First-principles data

At the r²SCAN ΔSCF on r²SCAN+rVV10 geometries level, a C atom (in C5CrO5; bonded to O and Cr; one of 4 alike) of reacted Cr(CO)6 (split into C5CrO5 (on Ni and Si) and CO (on Ni)) on clean NiSi(010) (Pnma setting, b the shortest axis) (surface coverage 0.89 nm⁻²) (remark: not checked against measurements; the thin slab distorts; the surface is metastable, as it has a lower form; other products may be lower) shows a core-level C 1s binding-energy shift (relative to C bonded to O and Cr in gaseous Cr(CO)6, after adding the adsorbate-free surface's work function) of -2.58 eV, an initial-state part of the C 1s shift (relative to C bonded to O and Cr in gaseous Cr(CO)6, after adding the adsorbate-free surface's work function) of -0.10 eV and a final-state (screening) part of the C 1s shift (relative to C bonded to O and Cr in gaseous Cr(CO)6, after adding the adsorbate-free surface's work function) of -2.48 eV. At the B3LYP-D4/C-PCM level, the Hf-O bond-breaking reaction in wet etching of Hf silicate by aqueous H3PO4 (cluster model HfF3-OSi(OH)3) (3 added explicit waters, c(etchant) = 1 mol/L, via initial addition of the new group to the metal) (remark: this method missed its lab check; rough, as its top isn't a saddle; the metal has fewer neighbors than in many solids, so may react far more easily than its film; the metal may hold too few waters; ωB97M-V's barriers on metals are below measured ones; forms with a further bridge, which can be much lower, were left out) shows a Gibbs energy rise at 25 °C (between the two points that set ωB97M-V's barrier) of 58.5 kJ/mol. According to harmonic transition-state theory on optB88-vdW//rev-vdW-DF2, the reaction Ir(EtCp)* → Ir(cyclo[C(CHCH3)CHCHCHCH])* + H* on Al/Ir-terminated IrAl(110) (remark: the same calculation in rev-vdW-DF2 missed its lab check on barriers) has a log10 of the forward rate constant in s⁻¹ (200 °C) of 7.3, a log10 of the forward rate constant in s⁻¹ (300 °C) of 8.2, a log10 of the forward rate constant in s⁻¹ (400 °C) of 8.8 and a log10 of the backward rate constant in s⁻¹ (300 °C, per site at unit coverages) of 9.3. According to detailed balance with unit sticking on optB88-vdW//rev-vdW-DF2, CH3NH2 adsorbed on Mo/Si-terminated tetragonal MoSi2(110) (remark: the same calculation in rev-vdW-DF2 missed its lab check on binding energies) has a log10 of the desorption rate constant in s⁻¹ (200 °C) of 2.9, a log10 of the desorption rate constant in s⁻¹ (300 °C) of 5.3 and a log10 of the desorption rate constant in s⁻¹ (400 °C) of 6.9. At the rev-vdW-DF2 level, CH2CHOH adsorbed on Ni(111) (remark: this method missed its lab check on binding energies) shows a harmonic free energy of adsorption at 10 Pa (200 °C) of 0.17 eV, a harmonic free energy of adsorption at 10 Pa (300 °C) of 0.43 eV and a harmonic free energy of adsorption at 10 Pa (400 °C) of 0.69 eV. At the PBEsol ΔSCF on r²SCAN+rVV10 geometries level, a Cl atom (in CH3Cl2Si; bonded to Si, and to Rh of the surface; one of 2 alike) of reacted SiMeCl3 (split into CH3Cl2Si (on Rh) and Cl (on Rh)) on bare Rh(111) (coverage 1.01 per nm²) (remark: not checked against measurements; other products may be lower) shows a core-level Cl 2p3/2 binding-energy shift (relative to Cl bonded to Si in gaseous SiMeCl3, after adding the adsorbate-free surface's work function) of -1.93 eV. According to HSE06-D3(BJ)//r²SCAN+rVV10 with a ωB97M-V cluster correction, the reaction H(g) + H* → H2(g) (abstraction by a radical) at a surface Si atom on H-covered Si0.5Ge0.5(001) 2×1 surface, epitaxially strained by −2.0% to match Si (2.36 nm² surface cell) (remark: not checked against measurements; one random arrangement of the alloy) has a reaction energy (from the separated reactants to the separated products) of -1.03 eV, a reaction energy (from the separated reactants to the adsorbed products, before desorption) of -1.07 eV and a desorption energy of the gaseous product of 0.03 eV. According to rev-vdW-DF2 with HSE06 band edges, an As atom occupying a Ge lattice site in GeSi3 [P-4m2, #115] (ordered compound, μi set to the pure elements) (remark: not checked against measurements) has a formation energy with Fermi level in mid gap of 0.12 eV and a most stable charge with Fermi level in mid gap of 1 e. According to rev-vdW-DF2, an adatom of Ti on free-standing puckered monolayer GeS (remark: the same atoms are lower as another defect; not checked against measurements) has a formation energy when neutral (from hcp Ti) of 2.04 eV. At the r²SCAN level, Co segregant at the O-terminated Cu(111)/SiO2(0001) coincidence interface (SiO2 as α-quartz) (ground-state solute site, one solute per 0.66 nm² of interface, lattice-matched at 4:1 surface cells with a 0° twist, SiO2 strained by 2.8% and 2.8%) (remark: an idealized interface, with no sites tried inside the SiO2) shows a shortest Co-O distance from the solute of 1.80 Å, a shortest Co-Cu distance from the solute of 2.40 Å, a Bader charge of the Co solute of 0.90 e, a Hirshfeld magnetic moment of the Co solute of 2.05 μB and a Voronoi volume of the Co solute of 13.3 Å³. At the transition-state theory on HSE06-D3(BJ)//r²SCAN+rVV10 level, MoCl5 adsorbed on a full inhibitor layer of butanethiol (bound by BuSH + OH* → C4H9S* + H2O; 5.7 per nm²) on OH-terminated wz-CoO(0001), 5.7 bridge-bonded OH per nm², a model for cobalt's native oxide (10 Pa gas pressure, 1.40 nm² cell) (remark: not checked against measurements; its electronic state is in doubt; with estimated vibrations) shows a log10 of the equilibrium fractional coverage by the intact molecule, ignoring reactions (400 °C) of -11.2. At the r²SCAN + SOC + Boltzmann transport with a constant relaxation time level, Y3Ge4 [Cmcm, #63] (r2SCAN-optimized geometry with lattice parameters a < b < c) (remark: the same calculation in r2SCAN missed its lab check on Hall coefficients for a constant mean free path) shows an ordinary weak-field Hall coefficient at 295 K (negative if electron-like) (field along a) of 7.17 ×10⁻¹⁰ m³/C, an ordinary weak-field Hall coefficient at 295 K (negative if electron-like) (field along b) of 12.0 ×10⁻¹⁰ m³/C, an ordinary weak-field Hall coefficient at 295 K (negative if electron-like) (field along c) of 10.3 ×10⁻¹⁰ m³/C and an ordinary weak-field Hall coefficient at 295 K (negative if electron-like) (averaged over directions) of 9.81 ×10⁻¹⁰ m³/C. According to scalar-relativistic PBE0, an isolated pair of neutral Tc and Cd atoms (lowest electronic state found, relative to the separate atoms) (remark: not checked against measurements) has an interaction energy (2.4 Å apart) of 0.053 eV and an interaction energy (2.6 Å apart) of -0.371 eV. At the B3LYP-D4/C-PCM level, the second transition state in the aqueous cleavage of the Si-O bond of Si(OH)2F-OSi(OH)3 (a cluster model of SiO2) by OH⁻ (6 further explicit waters, etchant at 1 mol/L, associative path; at this point: Si-O breaks) shows a Si-O distance (bond to the leaving group) of 2.328 Å and a magnitude of the imaginary frequency of 151 cm-1. At the ωB97M-V/SMD//B3LYP-D4 level, the aqueous cleavage of the Zn-O bond of Zn(OH)(H2O)2-OSn(OH)3 (a cluster model of an oxide of In, Ga, Zn or Sn, such as IGZO or ITO) by F⁻ (3 added explicit waters, c(etchant) = 1 mol/L, via initial addition of the new group to the metal) (remark: this method missed its lab check; the metal has fewer neighbors than in many solids, so may react far more easily than its film; the metal may hold too few waters; ωB97M-V's barriers on metals are below measured ones; forms with a further bridge, which can be much lower, were left out) shows a Gibbs energy barrier at 25 °C (largest rise from the reactants or any minimum reached first) of 38.5 kJ/mol and a log10 of the Eyring rate per bond in s⁻¹ (25 °C, 1 mol/L of etchant) of 6.1. At the r²SCAN-D4/SMD//B3LYP-D4 level, H3PO4-mediated hydrolytic B-O cleavage of B(OH)F-OSi(OH)3 (a cluster representing borosilicate glass) in water (3 additional explicit H₂O, etchant at 1 mol L⁻¹, alternative pathway (associative) rather than the lowest found) (remark: this method missed its lab check) shows a Gibbs energy barrier at 25 °C (largest rise from the reactants or any minimum reached first) of 54.2 kJ/mol.